{"compound": "Si+Ce co-substituted HfO2 with the tetragonal P42/nmc structure (cation-site fractions: 6.25% Si, 6.25% Ce)", "system": "zero external stress, random alloy modelled by one Hf28Si2Ce2O64 SQS", "method": "r2SCAN+rVV10", "remark": "not checked against measurements; the tetragonal cell is distorted, and is tetragonal only on average", "shortest edge of the pseudocubic cell [Å]": 5.048, "middle edge of the pseudocubic cell [Å]": 5.060, "longest edge of the pseudocubic cell [Å]": 5.256}
{"compound": "gas-phase dissociative electron attachment e⁻ + SnMe2(tBu) → SnMe(tBu) + CH3⁻", "method": "PBE0-D3(BJ)//ωB97X-D3(BJ)", "remark": "not checked against measurements", "thermochemical threshold energy at 0 K [eV]": 1.84}
{"compound": "pristine ruthenium (0001) substrate", "system": "N atom (bonded to 2 C and Hf, and to Ru of the surface; one of 3 alike) of intact adsorbed HfCp(NMe2)3, adsorbed at an areal density of 0.99/nm²", "method": "PBEsol ΔSCF on r2SCAN+rVV10 geometries", "remark": "not checked against measurements", "core-level N 1s binding-energy shift (relative to N bonded to 2 C and Hf in gaseous HfCp(NMe2)3, after adding the adsorbate-free surface's work function) [eV]": 1.12}
{"compound": "As2Se3", "space_group": "C2/m", "system": "F on Se's site, on the 4i site with 3 As neighbours at a mean 2.64 Å", "method": "DD-RSH-CAM", "remark": "this method missed its lab check", "highest stable charge [e]": 1, "lowest stable charge [e]": -1}
{"compound": "InGaZnO4 (amorphous, initially clean) + 15.5 H(ads) per nm²", "system": "removal of one surface atom as H2O(g), cell area 1.16 nm²", "method": "rev-vdW-DF2//r2SCAN+rVV10", "remark": "not checked against measurements; a rebuilt layer, which a real surface needn't reach; an upper bound; electrons probably enter the slab's conduction band, so it's sensitive to the cell and method; one patch of a glass that a learned potential made", "removal energy (at the easiest site found, with any ligands taken from the surface) [eV]": 1.26}
{"compound": "the gas-phase dissociative electron attachment e⁻ + HNCO → CO + NH⁻", "system": "parent molecule: isocyanic acid", "method": "ωB97M-V//ωB97X-D3(BJ)", "remark": "not checked against measurements", "thermochemical threshold energy at 0 K [eV]": 3.44}
{"compound": "clean NiSi(010) facet (space group No. 62 in the Pnma setting, shortest lattice vector b)", "system": "reaction SiMe3(NMe2) → C5H14NSi* + H* (by C-H scission; SiMe3(NMe2) = (dimethylamino)trimethylsilane), supercell area 1.13 nm², p_gas = 10 Pa", "method": "transition-state theory on r2SCAN+rVV10", "remark": "this method missed its lab check on sticking probabilities; assumes that the H is carried off; the slab has a lower form; with estimated vibrations", "log10 of the net rate per site in s⁻¹, ignoring competing reactions (150 °C)": 1.5, "log10 of the net rate per site in s⁻¹, ignoring competing reactions (250 °C)": 2.6, "log10 of the net rate per site in s⁻¹, ignoring competing reactions (350 °C)": 1.8, "log10 of the net rate per site in s⁻¹, ignoring competing reactions (450 °C)": 1.3}
{"compound": "monoclinic gallium oxide", "system": "C substituting for O, charge -2, at a 4-fold site of O, Cs symmetry, local vibrational mode: the only one, mainly a stretch of Ga-C", "method": "r²SCAN", "remark": "its lab check passed, but had no case like this", "harmonic wavenumber [cm-1]": 926, "harmonic wavenumber (¹³C in place of ¹²C at the defect's C) [cm-1]": 894}
{"compound": "hydroxylated (-111) face of monoclinic-phase HfO2 bearing 2.3 terminal and 2.3 bridging OH groups per square nanometer", "system": "surface O atom (bonded to 3 Hf, and to Hf of the adsorbate; 1.5 Å below the adsorbate-free surface's top heavy atom) beside the adsorbed product of the step O-HfCl3* + H2O → O-HfCl2(OH)* + HCl (earlier: HfCl4 binds at O-H and loses Cl as HCl), adsorbed at an areal density of 0.76/nm²", "method": "PBEsol ΔSCF on r2SCAN+rVV10 geometries", "remark": "its lab check passed, but had no case like this; the product may have lower forms", "core-level O 1s binding energy (from the vacuum level of the adsorbate-free surface, calibrated to one measured line) [eV]": 535.27, "core-level O 1s binding-energy shift (relative to the substrate's own line) [eV]": -0.08}
{"compound": "an isolated pair of neutral Mg and Tc atoms", "system": "lowest electronic state found, relative to the separate atoms", "method": "scalar-relativistic CCSD(T)", "remark": "not checked against measurements", "interaction energy (0.25 Å apart) [eV]": 5889.1, "interaction energy (0.3 Å apart) [eV]": 3837.5, "interaction energy (0.35 Å apart) [eV]": 2641.1, "interaction energy (0.4 Å apart) [eV]": 1898.9, "interaction energy (0.45 Å apart) [eV]": 1391.6, "interaction energy (0.5 Å apart) [eV]": 1016.7}
{"compound": "2H-aluminum nitride", "system": "interstitial N, charge -2, spin 1/2, about Cs symmetry, nucleus: N with 4 Al at 1.88 to 1.91 Å, 5.12 Å from the atom with the most spin", "method": "DD-PBE0 on HSE06 geometries", "remark": "this charge is never the stable one", "isotropic ¹⁴N hyperfine coupling a [MHz]": 4.82, "axial ¹⁴N hyperfine coupling b (A∥ = a + 2b) [MHz]": 0.91, "quadrupole coupling eQVzz/h of ¹⁴N [MHz]": -0.26, "net spin on the atom (in its Voronoi cell) [electrons]": 0.018}
{"compound": "gaseous cyclo[C(CCH2)CHCHCHCH]", "system": "p = 10 Pa, p(N2) = 100 Pa", "method": "unimolecular rate theory on r2SCAN-D4//PBE0-D3(BJ)", "remark": "the same calculation in ωB97M-V missed its lab check on main-group rates; faster routes may be missing", "log10 of an upper bound on the total one-step unimolecular decomposition rate in s⁻¹ (100 °C)": -30.1, "log10 of an upper bound on the total one-step unimolecular decomposition rate in s⁻¹ (200 °C)": -20.1, "log10 of an upper bound on the total one-step unimolecular decomposition rate in s⁻¹ (300 °C)": -13.6, "log10 of an upper bound on the total one-step unimolecular decomposition rate in s⁻¹ (400 °C)": -9.0, "temperature at which an upper bound on the total one-step unimolecular decomposition rate reaches 0.01 s⁻¹ [°C]": 640}
{"compound": "amorphous ternary oxide containing gallium and zinc in a mole ratio of 1 to 2", "system": "Zn atom (neighbours O at 1.95, 1.97, 1.97 and 1.98 Å; nearest metal Zn at 2.85 Å; 3.56 Å from the defect) at interstitial H (charge 0; as H on metal; nearest metals Zn at 1.7 Å, Zn at 1.9 Å, Ga at 2.9 Å, Zn at 3.6 Å and Ga at 3.7 Å)", "method": "HSE06 on r2SCAN geometries", "remark": "a learned potential made the glass; the structure isn't a minimum in HSE06; the isotropic part lacks core polarization; this form is never the stable one in HSE06", "isotropic ⁶⁷Zn hyperfine coupling [MHz]": -3.5, "principal ⁶⁷Zn hyperfine value (smallest in size) [MHz]": -3.2, "principal ⁶⁷Zn hyperfine value (middle in size) [MHz]": -3.4, "principal ⁶⁷Zn hyperfine value (largest in size) [MHz]": -4.0}
{"compound": "aqueous conversion of [Co(C10H12N2O8)(H2O)]²⁻ (capped trigonal prismatic, quartet, ligand bound by 2 amine N and 4 carboxyl O) to [Co(C10H12N2O8)(H2O)]²⁻ (octahedral, quartet, ligand bound by 2 amine N and 3 carboxyl O)", "system": "ligand, in any protonation state: ethylenediaminetetraacetate", "method": "r2SCAN-D4/SMD//B3LYP-D4 with no outer waters", "remark": "not checked against measurements", "standard Gibbs energy change at 25 °C [kJ/mol]": -1.4}
{"compound": "wurtzite beryllium oxide", "system": "interstitial H atom, net charge +1 e", "method": "PBEsol", "remark": "its small supercell probably lowers the symmetry; rough, as an atom is too loosely held to be harmonic", "on-site force constant of H (softest direction) [eV/Å²]": 1.1, "on-site force constant of H (intermediate direction) [eV/Å²]": 1.1, "on-site force constant of H (stiffest direction) [eV/Å²]": 48.4}
{"compound": "gas-phase reaction Mo(CO)5 + SiF(OH)(OSiH3)2 → MoH(OSiF(OSiH3)2)(CO)5", "system": "second reactant: a molecular model of a silanol beside a fluoride; surface modeled: silica", "method": "ωB97X-D3(BJ)", "remark": "the product's new H bridges the metal and a ligand's carbon", "Hirshfeld charge on the Mo in the product [e]": 0.35}
{"compound": "ZrCo2Si2", "space_group": "I4/mmm, No. 139", "method": "r²SCAN", "lattice constant a [Å]": 3.719, "lattice constant c [Å]": 9.602}
{"compound": "V8C7", "space_group": "P4332, No. 212", "method": "rev-vdW-DF2", "volume [Å³ per atom]": 10}
{"compound": "H-terminated Si(110) (one H per surface Si atom)", "system": "etch step (*Si)(*SiH)2SiH + H2O(g) → (*SiH)2SiH(OH) + *SiH (H2O breaking the Si-Si back bond), in-plane cell area of 1.25 nm²", "method": "rev-vdW-DF2//r2SCAN+rVV10", "remark": "r2SCAN+rVV10 missed its lab check on barriers", "activation barrier (from the adsorbed state) [eV]": 1.40, "transition-state energy (relative to the separated reactants) [eV]": 1.27, "reverse barrier [eV]": 1.44, "overall barrier (largest rise from any state to a later one) [eV]": 1.40}
{"compound": "Al-on-Ni substitutional defect at a CsCl-type NiAl asymmetric grain boundary (Σ27, 35.4°, (1 -4 1)/(-11 -4 5))", "system": "antisite coverage 7.66 atoms/nm², most stable arrangement identified", "method": "r2SCAN + Landauer transport", "remark": "this method missed its lab check on pure metals' clean boundaries; may depend on the cell's size", "specific resistance [fΩ m²]": 1.24, "mean electron reflection probability (incident from the (1 -4 1) grain) [%]": 55.2, "mean electron reflection probability (incident from the (-11 -4 5) grain) [%]": 56.3, "Landauer conductance per area [×10¹⁵ S/m²]": 0.4501}
{"compound": "[AgI2]⁻(aq)", "system": "linear structure, 2S + 1 = 1", "method": "ωB97M-V/SMD//B3LYP-D4 with no outer waters", "HOMO energy [eV]": -8.517, "LUMO energy (may be a diffuse state) [eV]": 0.721, "continuum solvation energy [kJ/mol]": -175.2, "dipole moment (about the center of mass) [D]": 0.01}
{"compound": "5-layer stack of BN in Ab Ca Bc Ca Ab stacking", "system": "atomic planes listed from the bottom, A/B/C for anions and a/b/c for cations", "method": "HSE06 on r2SCAN+rVV10 geometries", "remark": "not checked against measurements", "mean electrostatic potential at layer 2's atoms minus layer 1's (from the bottom) [mV]": -91.1, "mean electrostatic potential at layer 3's atoms minus layer 2's (from the bottom) [mV]": -113.5, "mean electrostatic potential at layer 4's atoms minus layer 3's (from the bottom) [mV]": 113.5, "mean electrostatic potential at layer 5's atoms minus layer 4's (from the bottom) [mV]": 91.1}
{"compound": "surface reaction HCOOH(ads) + Cl(ads) → HCOO(ads) + HCl(ads) on Mo(110) bearing 5.3 preadsorbed Cl per nm²", "system": "A = 1.12 nm²", "method": "harmonic transition-state theory on r2SCAN+rVV10//rev-vdW-DF2", "remark": "the same calculation in rev-vdW-DF2 missed its lab check on clean surfaces' barriers; the layer rearranges into a higher form than its reference, and a lower one may exist; only an estimate, as no saddle converged", "log10 of the forward rate constant in s⁻¹ (200 °C, per site at unit coverages)": 4.1, "log10 of the forward rate constant in s⁻¹ (300 °C, per site at unit coverages)": 5.7, "log10 of the forward rate constant in s⁻¹ (400 °C, per site at unit coverages)": 6.8}
{"compound": "tetragonal (P42/nmc) ZrO2 with La on 6.25% of the cation sites and Ta on 6.25% of the cation sites", "system": "clamped to the polar phase's (001) plane at +2% biaxial strain, in its own lowest orientation, one quasi-random Zr28La2Ta2O64 cell", "method": "LDA", "remark": "not checked against measurements; the tetragonal cell is distorted, and is tetragonal only on average", "mean optical permittivity": 5.45}
{"compound": "free-standing (010) slab of polar orthorhombic (Pca21) Hf0.5Zr0.5O2 with 4 cation layers", "system": "polar axis c, Hf and Zr in alternate planes, in-plane lattice relaxed, with areas as cut, bare", "method": "r2SCAN+rVV10", "remark": "not checked against measurements", "mean bond length in cation layer 1 (counted from the surface, mean of both faces) [Å]": 2.079, "mean bond length in cation layer 2 (counted from the surface, mean of both faces) [Å]": 2.143}
{"compound": "the aqueous cleavage of the Al-Sb bond of Al(OH)2(H2O)-SbH2 (a cluster model of AlSb) by acid hydrolysis with H3O⁺", "system": "3 further explicit waters, etchant at 1 mol/L, hydrolysis", "method": "ωB97M-V/C-PCM//B3LYP-D4", "remark": "this method missed its lab check; the metal has fewer neighbors than in many solids, so may react far more easily than its film; the metal may hold too few waters; ωB97M-V's barriers on metals are below measured ones", "Gibbs energy barrier at 25 °C (largest rise from the reactants or any minimum reached first) [kJ/mol]": 45.2, "log10 of the Eyring rate per bond in s⁻¹ (25 °C, 1 mol/L of etchant)": 4.9}
{"compound": "a single Ir adatom at a B step (with a triangular microfacet) of Ir(111)", "method": "RPBE", "remark": "the same calculation in r2SCAN+rVV10 missed its lab check on metal adatoms", "adsorption energy at the step's foot, from the free atom (negative if bound) [eV]": -5.719}
{"compound": "the aqueous cleavage of the Hf-O bond of Hf(OH)3-OAl(OH)2(H2O) (a cluster model of doped or mixed HfO2) by HF2⁻", "system": "3 further explicit waters, etchant at 1 mol/L, a path on which the metal first binds the new group", "method": "ωB97M-V/SMD//B3LYP-D4", "remark": "this method missed its lab check; includes the metal's uptake of water; the metal may hold too few waters; forms with a further bridge, which can be much lower, were left out", "Gibbs energy of the reactant complex relative to the separated reactants (25 °C) [kJ/mol]": -67.6, "Gibbs energy of the first transition state relative to the separated reactants (Hf-F forms, 25 °C) [kJ/mol]": -34.1, "Gibbs energy of the first intermediate relative to the separated reactants (with the bond whole and a new group other than water on the metal, 25 °C) [kJ/mol]": -114.6, "Gibbs energy of the second transition state relative to the separated reactants (Hf-F forms, 25 °C) [kJ/mol]": -53.8, "Gibbs energy of the second intermediate relative to the separated reactants (with the bond whole and a new group other than water on the metal, 25 °C) [kJ/mol]": -141.3, "Gibbs energy of the third transition state relative to the separated reactants (Hf-O breaks, 25 °C) [kJ/mol]": -83.2}
{"compound": "decomposition of adsorbed CH3CH(CH3)NCCHNC(C)CH3 to adsorbed CH3CH(CH3)NCCHN and adsorbed CH3CC on Al/Co-terminated CoAl(110)", "method": "harmonic transition-state theory on rev-vdW-DF2", "remark": "this method missed its lab check on barriers; the program warned about an electronic state", "log10 of the forward rate constant in s⁻¹ (200 °C)": 5.1, "log10 of the forward rate constant in s⁻¹ (300 °C)": 6.6, "log10 of the forward rate constant in s⁻¹ (400 °C)": 7.6, "log10 of the backward rate constant in s⁻¹ (300 °C, per site at unit coverages)": 5.6}
{"compound": "He–Re pair (neutral atoms, isolated)", "system": "lowest electronic state found, relative to the separated-atom limit", "method": "scalar-relativistic ωB97M-V", "remark": "not checked against measurements; lacks spin-orbit coupling, which matters here", "interaction energy (2 Å apart) [eV]": 0.960, "interaction energy (2.2 Å apart) [eV]": 0.606, "interaction energy (2.4 Å apart) [eV]": 0.373, "interaction energy (2.6 Å apart) [eV]": 0.222, "interaction energy (2.8 Å apart) [eV]": 0.128, "interaction energy (3 Å apart) [eV]": 0.070}
{"compound": "O2 adsorbed on Cl-terminated Ge(100)-(2×1) with one Cl per dimer atom", "system": "molecular adsorption, coverage 0.78 nm⁻²", "method": "r2SCAN+rVV10", "remark": "not checked against measurements; distant slab atoms move, so it may depend on the cell's size; at best metastable, as a reacted form is lower in r2SCAN+rVV10; a bond of the surface opens", "adsorption energy (negative if bound) [eV]": -0.32}
{"compound": "Q³ α-cristobalite SiO2(101) surface (4.9 SiOH nm⁻²)", "system": "band of the twist of CH2 bonded to C and Si (mixed with the rock of CH3 bonded to C; the lower in wavenumber of 2 such; one mode per cell) at the reacting site after the step O-H* + Si(nPr)(OMe)3 → O-Si(nPr)(OMe)2* + MeOH, simulation cell of 1.6 nm²", "method": "r2SCAN+rVV10", "remark": "such values missed their lab check in r2SCAN+rVV10; the product may have lower forms", "harmonic wavenumber [cm-1]": 1011}